Calculated properties

[r2SCAN+rVV10] a-Ta24.3Hf3.2Ti1.8O70.7 (remark: a learned potential made the glass; this method failed its lab check; its conductivities tend to be low): AF thermal conductivity at 300 K = 0.676 W/m-K, thermal diffusivity coefficient at 300 K = 0.304 mm²/s
[r2SCAN+rVV10] amorphous Ga63Zn37 oxide (remark: a learned potential made the glass; this method failed its lab check; its conductivities tend to be low): AF thermal conductivity at 300 K = 0.808 W/m-K, thermal diffusivity coefficient at 300 K = 0.311 mm²/s
[r2SCAN+rVV10] a-Sn24.4Zn10.7Si1.8O63.1 (remark: a learned potential made the glass; this method failed its lab check; its conductivities tend to be low): AF thermal conductivity at 300 K = 0.785 W/m-K, thermal diffusivity coefficient at 300 K = 0.316 mm²/s
[r2SCAN+rVV10] a-ITO (In:Sn = 95:5) (remark: a learned potential made the glass; this method failed its lab check; its conductivities tend to be low): AF thermal conductivity at 300 K = 0.811 W/m-K, thermal diffusivity coefficient at 300 K = 0.327 mm²/s
[r2SCAN+rVV10] amorphous hafnium germanium oxide (Ge/(Hf+Ge) = 0.07) (remark: a learned potential made the glass; this method failed its lab check; its conductivities tend to be low): AF thermal conductivity at 300 K = 0.813 W/m-K, thermal diffusivity coefficient at 300 K = 0.325 mm²/s
[r2SCAN+rVV10] a-In24.9Zn18.8O56.2 (remark: a learned potential made the glass; this method failed its lab check; its conductivities tend to be low): AF thermal conductivity at 300 K = 0.789 W/m-K, thermal diffusivity coefficient at 300 K = 0.306 mm²/s
[r2SCAN+rVV10] amorphous Ti78Hf22 oxide (remark: a learned potential made the glass; this method failed its lab check; its conductivities tend to be low): AF thermal conductivity at 300 K = 1.07 W/m-K, thermal diffusivity coefficient at 300 K = 0.402 mm²/s
[r2SCAN+rVV10] amorphous P10As5Te50S35 (remark: a learned potential made the glass; this method failed its lab check; its conductivities tend to be low): AF thermal conductivity at 300 K = 0.135 W/m-K, thermal diffusivity coefficient at 300 K = 0.110 mm²/s
[r2SCAN+rVV10] amorphous In70Sn18W12 oxide (remark: a learned potential made the glass; this method failed its lab check; its conductivities tend to be low): AF thermal conductivity at 300 K = 0.762 W/m-K, thermal diffusivity coefficient at 300 K = 0.308 mm²/s
[r2SCAN+rVV10] amorphous silicon-sulfur (42 at.% Si and 58 at.% S) (remark: a learned potential made the glass; this method failed its lab check; its conductivities tend to be low): AF thermal conductivity at 300 K = 0.273 W/m-K, thermal diffusivity coefficient at 300 K = 0.227 mm²/s
[r2SCAN+rVV10] a-Zr30.5La3.4O66.1 (remark: a learned potential made the glass; this method failed its lab check; its conductivities tend to be low): AF thermal conductivity at 300 K = 1.02 W/m-K, thermal diffusivity coefficient at 300 K = 0.404 mm²/s
[r2SCAN+rVV10] a-Nb16.8Hf13.7O69.5 (remark: a learned potential made the glass; this method failed its lab check; its conductivities tend to be low): AF thermal conductivity at 300 K = 0.720 W/m-K, thermal diffusivity coefficient at 300 K = 0.319 mm²/s
[r2SCAN+rVV10] amorphous Ge10Te77Se13 (remark: a learned potential made the glass; this method failed its lab check; its conductivities tend to be low): AF thermal conductivity at 300 K = 0.127 W/m-K, thermal diffusivity coefficient at 300 K = 0.112 mm²/s
[r2SCAN+rVV10] a-In18.9Mg11.3W7.5O62.3 (remark: a learned potential made the glass; this method failed its lab check; its conductivities tend to be low): AF thermal conductivity at 300 K = 0.697 W/m-K, thermal diffusivity coefficient at 300 K = 0.288 mm²/s
[r2SCAN+rVV10] amorphous antimony-tellurium-selenium (5 at.% Sb, 47 at.% Te and 48 at.% Se) (remark: a learned potential made the glass; this method failed its lab check; its conductivities tend to be low): AF thermal conductivity at 300 K = 0.145 W/m-K, thermal diffusivity coefficient at 300 K = 0.120 mm²/s
[r2SCAN+rVV10] a-Sn14.6Ga10In7.7Zn6.1O61.7 (remark: a learned potential made the glass; this method failed its lab check; its conductivities tend to be low): AF thermal conductivity at 300 K = 0.818 W/m-K, thermal diffusivity coefficient at 300 K = 0.319 mm²/s
[r2SCAN+rVV10] amorphous germanium-arsenic-selenium (20 at.% Ge, 26 at.% As and 54 at.% Se) (remark: a learned potential made the glass; this method failed its lab check; its conductivities tend to be low): AF thermal conductivity at 300 K = 0.146 W/m-K, thermal diffusivity coefficient at 300 K = 0.110 mm²/s
[r2SCAN+rVV10] a-Bi20.8La10Hf7.7O61.5 (remark: a learned potential made the glass; this method failed its lab check; its conductivities tend to be low): AF thermal conductivity at 300 K = 0.557 W/m-K, thermal diffusivity coefficient at 300 K = 0.275 mm²/s
[r2SCAN+rVV10] a-Zn13.8Ge10.9W7.2Ga4.3O63.8 (remark: a learned potential made the glass; this method failed its lab check; its conductivities tend to be low): AF thermal conductivity at 300 K = 0.605 W/m-K, thermal diffusivity coefficient at 300 K = 0.266 mm²/s
[r2SCAN+rVV10] amorphous germanium-arsenic-tellurium (26 at.% Ge, 30 at.% As and 44 at.% Te) (remark: a learned potential made the glass; this method failed its lab check; its conductivities tend to be low): AF thermal conductivity at 300 K = 0.143 W/m-K, thermal diffusivity coefficient at 300 K = 0.111 mm²/s
[r2SCAN+rVV10] a-Si20.6Al18.3O45.8N15.3 (remark: a learned potential made the glass; this method failed its lab check; its conductivities tend to be low): AF thermal conductivity at 300 K = 1.17 W/m-K, thermal diffusivity coefficient at 300 K = 0.558 mm²/s
[r2SCAN+rVV10] amorphous gallium-germanium-selenium (26 at.% Ga, 20 at.% Ge and 54 at.% Se) (remark: a learned potential made the glass; this method failed its lab check; its conductivities tend to be low): AF thermal conductivity at 300 K = 0.228 W/m-K, thermal diffusivity coefficient at 300 K = 0.151 mm²/s
[r2SCAN+rVV10] a-Hf19.1Al8.7Si4.5Ti2.4O65.2 (remark: a learned potential made the glass; this method failed its lab check; its conductivities tend to be low): AF thermal conductivity at 300 K = 0.809 W/m-K, thermal diffusivity coefficient at 300 K = 0.331 mm²/s
[r2SCAN+rVV10] amorphous germanium-antimony-tellurium (24 at.% Ge, 13 at.% Sb and 63 at.% Te) (remark: a learned potential made the glass; this method failed its lab check; its conductivities tend to be low): AF thermal conductivity at 300 K = 0.153 W/m-K, thermal diffusivity coefficient at 300 K = 0.127 mm²/s